Calculated properties

Task: estimate the DFT (r2SCAN) result for SrGa4Al2 (Immm, no. 71).
Answer: interband contribution to ε2 at 0.5 eV 12, interband contribution to ε2 at 0.75 eV 11, interband contribution to ε2 at 1 eV 21, interband contribution to ε2 at 1.25 eV 28, interband contribution to ε2 at 1.5 eV 31 and interband contribution to ε2 at 2 eV 35

Q: What does r²SCAN+U give for FeBrO2 (P2/c, no. 13)?
A: The E_f is -0.81 eV atom⁻¹.